Calculated properties

According to hybrid DFT (HSE06), the point defect Zr_Ta⁰ (site 3 of 5) in Zr3Ta5C8 (zirconium tantalum carbide) (space group Cm) (48-atom cell) has a density of states N(E) averaged over approximately EF ± 0.4 eV of 0.217 states/eV per atom.

According to hybrid DFT (HSE06), Sc3TaNb2C6 (space group C2/m) has a density of states N(E) averaged over approximately EF ± 0.4 eV of 0.108 states/eV per atom.

At the vdW-DF2 level, Cu substituting for Ni (next to 1 Pd and 6 Te) in CoPdNi2Te6 (space group R3) (1 in 6) shows a density of states N(E) averaged over approximately EF ± 0.4 eV of 0.621 states/eV per atom.

At the DFT (r2SCAN) level, the point defect Ag_Al⁰ (site 3 of 3) in Y2AgAl8 intermetallic (space group P4/mmm) (33-atom cell) shows a density of states N(E) averaged over approximately EF ± 0.4 eV of 0.282 states/eV per atom.

At the DFT (LDA) level, the point defect Si_Al (site 3 of 5) in Sr2MgAl7 intermetallic (space group P-4m2) (1 in 28) shows a density of states N(E) averaged over approximately EF ± 0.4 eV of 0.292 states/eV per atom.

According to DFT-PBEsol, the point defect Ni_Co (site 1 of 2) in Mn2IrCo2PtAl2 (space group P-4m2) (1 in 8) has a density of states N(E) averaged over approximately EF ± 0.4 eV of 0.429 states/eV per atom, a DOS spin polarization near EF of 49.83 %, a total magnetization of the cell of 36.53 Bohr magnetons and a max. atomic spin moment ms of 3.259 Bohr magnetons.

According to DFT (r2SCAN), MgIr2 (space group P63/mmc) has a density of states N(E) averaged over approximately EF ± 0.4 eV of 0.691 states/eV per atom.

At the hybrid DFT (HSE06) level, the point defect Vac_Sr⁰ in Sr2Au4AgSn3 intermetallic (space group P-4m2) (30-atom cell) shows a density of states N(E) averaged over approximately EF ± 0.4 eV of 0.339 states/eV per atom.

At the GAM level, the point defect Hg_Zn in Sr2RuZnO6 (strontium ruthenium zinc oxide) (space group C2/m) (1 in 4) shows a density of states N(E) averaged over approximately EF ± 0.4 eV of 0.360 states/eV per atom, a DOS spin polarization near EF of 84.49 %, a total magnetization of the cell of 8.001 Bohr magnetons and a max. atomic spin moment ms of 1.408 Bohr magnetons.

At the DFT-PBEsol level, Mn3SnN (manganese tin nitride) (space group Cmcm) shows a density of states N(E) averaged over approximately EF ± 0.4 eV of 0.899 states/eV per atom, a DOS spin polarization near EF of -23.94 % and a max. atomic spin moment ms of 2.302 Bohr magnetons. When Mn3SnN (T1 tetragonal (c/a > 1)) is measured, the ordered moment is 3.5 μB (for Mn, Mn(III) site, approximate, preliminary data, neutron diffraction).

According to r2SCAN-L, ScIrCoIn intermetallic (space group F-43m) has a density of states N(E) averaged over approximately EF ± 0.4 eV of 0.432 states/eV per atom.

At the hybrid DFT (HSE06) level, the point defect P_Se⁰ (site 3 of 3) in La8P3Se5 (space group R-3m) (32-atom cell) shows a density of states N(E) averaged over approximately EF ± 0.4 eV of 0.331 states/eV per atom.

At the SG4 level, φ-AgIn2 (space group I4/mcm) shows a density of states N(E) averaged over approximately EF ± 0.4 eV of 0.387 states/eV per atom.

At the r2SCAN+D3(BJ) level, the point defect Te_Se (site 3 of 4) in Nb2WReSe8 (niobium tungsten rhenium selenide) (space group Pmm2) (1 in 16) (remark: doubtful: the cells may differ in a second way, such as a distortion that only some of them made, so their differences needn't come from the stated change) shows a density of states N(E) averaged over approximately EF ± 0.4 eV of 0.340 states/eV per atom, a total magnetization of the cell of 3.083 Bohr magnetons and a max. atomic spin moment ms of 0.535 Bohr magnetons.

According to DFT-PBEsol, the point defect Ti_Cr in CrGa4 intermetallic (space group R-3m) (1 in 5) has a density of states N(E) averaged over approximately EF ± 0.4 eV of 0.467 states/eV per atom.

At the hybrid DFT (HSE06) level, Hf substituting for Nb (site 1 of 3) in TiNb7 (space group I4/mmm) (1 in 28) shows a density of states N(E) averaged over approximately EF ± 0.4 eV of 1.227 states/eV per atom.

At the DFT (r2SCAN) level, Mn2Co4PdPtNi8 (space group I-42m) shows a density of states N(E) averaged over approximately EF ± 0.4 eV of 0.884 states/eV per atom, a DOS spin polarization near EF of -62.77 % and a max. atomic spin moment ms of 3.512 Bohr magnetons.

At the rev-vdW-DF2 level, the point defect Al_Zn in RuCu3Zn4 intermetallic (space group P4/mmm) (1 in 16) shows a density of states N(E) averaged over approximately EF ± 0.4 eV of 0.375 states/eV per atom.

At the DFT (r2SCAN) level, filled β-Mn-type Mo3Pd2N shows a density of states N(E) averaged over approximately EF ± 0.4 eV of 0.512 states/eV per atom.

At the DFT-PBEsol level, the point defect Ga_Sn in Ba5In2Sn intermetallic (space group Fmmm) (1 in 4) shows a density of states N(E) averaged over approximately EF ± 0.4 eV of 1.077 states/eV per atom.

According to hybrid DFT (HSE06), Fe substituting for Cu in YZrCu4Si4 (space group P4/mmm) (25% Fe) has a density of states N(E) averaged over approximately EF ± 0.4 eV of 0.238 states/eV per atom, a DOS spin polarization near EF of -20.82 %, a total magnetization of the cell of 2.332 Bohr magnetons and a max. atomic spin moment ms of 2.619 Bohr magnetons.

According to vdW-DF-cx, Ta substituting for Ti in Ti2C (space group I41/amd) (1 in 16) has a density of states N(E) averaged over approximately EF ± 0.4 eV of 0.551 states/eV per atom.

According to WC, D024 TiPt3 has a density of states N(E) averaged over approximately EF ± 0.4 eV of 0.563 states/eV per atom.

At the optPBE-vdW level, the point defect Zn_Ru (site 2 of 2) in nine-layer rhombohedral BaRuO3 (1 in 6) shows a density of states N(E) averaged over approximately EF ± 0.4 eV of 0.612 states/eV per atom.